{"compound": "single adsorbed Ru atom at a B step on Ru(0001) with a triangular microfacet and an ordered Cu in every third edge site", "method": "transition-state theory on PBEsol", "remark": "the same calculation in r2SCAN+rVV10 missed its lab check on barriers; functionals disagree on its spin; the added element's arrangement is assumed", "downhill hop rate across the step edge, per path, 25 °C [s⁻¹]": 0.039, "downhill hop rate across the step edge, per path, 100 °C [s⁻¹]": 24, "downhill hop rate across the step edge, per path, 250 °C [s⁻¹]": 35000, "downhill hop rate across the step edge, per path, 400 °C [s⁻¹]": 2e+06}
{"compound": "single Cu adatom at a B-type step on Cu(111)", "method": "transition-state theory on PBEsol with r²SCAN+rVV10's prefactor", "remark": "the same calculation in r2SCAN+rVV10 missed its lab check on barriers", "downhill hop rate across the step edge, per path, 25 °C [s⁻¹]": 1600, "downhill hop rate across the step edge, per path, 100 °C [s⁻¹]": 110000, "downhill hop rate across the step edge, per path, 250 °C [s⁻¹]": 1.3e+07, "downhill hop rate across the step edge, per path, 400 °C [s⁻¹]": 1.9e+08}
{"compound": "single Pt adatom at a B-type step on Pt(111)", "method": "transition-state theory on r²SCAN+rVV10 with PBEsol's prefactor", "remark": "this method missed its lab check on barriers; the slab's magnetism may be an artefact", "downhill hop rate across the step edge, per path, 25 °C [s⁻¹]": 0.27, "downhill hop rate across the step edge, per path, 100 °C [s⁻¹]": 100, "downhill hop rate across the step edge, per path, 250 °C [s⁻¹]": 93000, "downhill hop rate across the step edge, per path, 400 °C [s⁻¹]": 4e+06}
{"compound": "single Rh adatom at an A-type step on Rh(111) with Ru in every other edge site", "method": "transition-state theory on r²SCAN+rVV10 with PBEsol's prefactor", "remark": "this method missed its lab check on barriers; the slab's magnetism may be an artefact; the added element's arrangement is assumed", "downhill hop rate across the step edge, per path, 25 °C [s⁻¹]": 1900, "downhill hop rate across the step edge, per path, 100 °C [s⁻¹]": 120000, "downhill hop rate across the step edge, per path, 250 °C [s⁻¹]": 1.5e+07, "downhill hop rate across the step edge, per path, 400 °C [s⁻¹]": 2.2e+08}
{"compound": "Cu monomer at an A step (square microfacet) on Ir(111)", "method": "transition-state theory on RPBE with r²SCAN+rVV10's prefactor", "remark": "the same calculation in r2SCAN+rVV10 missed its lab check on barriers", "downhill hop rate across the step edge, per path, 25 °C [s⁻¹]": 1.3e+10, "downhill hop rate across the step edge, per path, 100 °C [s⁻¹]": 3.7e+10}
{"compound": "single Ru adatom at a B step (with a triangular microfacet) of fcc Co(111)", "method": "transition-state theory on RPBE", "remark": "the same calculation in r2SCAN+rVV10 missed its lab check on barriers", "downhill hop rate across the step edge, per path, 25 °C [s⁻¹]": 0.0011, "downhill hop rate across the step edge, per path, 100 °C [s⁻¹]": 1.3, "downhill hop rate across the step edge, per path, 250 °C [s⁻¹]": 4000, "downhill hop rate across the step edge, per path, 400 °C [s⁻¹]": 350000}
{"compound": "single Mo adatom at a close-packed Mo(110) step with Ge occupying half of the edge sites in alternation", "method": "transition-state theory on PBEsol with r²SCAN+rVV10's prefactor", "remark": "the same calculation in r2SCAN+rVV10 missed its lab check on barriers; the adatom is metastable, as it's lower once it enters or rearranges the surface; the added element's arrangement is assumed", "downhill hop rate across the step edge, per path, 25 °C [s⁻¹]": 1.2e-20, "downhill hop rate across the step edge, per path, 100 °C [s⁻¹]": 4.1e-14, "downhill hop rate across the step edge, per path, 250 °C [s⁻¹]": 1.1e-06, "downhill hop rate across the step edge, per path, 400 °C [s⁻¹]": 0.015}
{"compound": "a single Cu adatom at an A step (with a square microfacet) of Ni(111)", "method": "transition-state theory on r²SCAN+rVV10 with RPBE's prefactor", "remark": "this method missed its lab check on barriers", "downhill hop rate across the step edge, per path, 25 °C [s⁻¹]": 1300, "downhill hop rate across the step edge, per path, 100 °C [s⁻¹]": 90000, "downhill hop rate across the step edge, per path, 250 °C [s⁻¹]": 1.1e+07, "downhill hop rate across the step edge, per path, 400 °C [s⁻¹]": 1.6e+08}